Simulation summary

Compound  Symmetry  System  Method  Result
V₃Si₀.₅Ir₀.₅  Pm3̄n, No. 223  disordered solid solution  r²SCAN  mean nearest-neighbour V–Si distance 2.63 Å; mean nearest-neighbour V–Ir distance 2.65 Å
luzonite-type Ga₀.₇₅Al₀.₂₅As  -  H interstitial defect  r²SCAN with HSE06 band edges  luminescence band width at 300 K for capture of an electron by the defect with charge 0 0.37 eV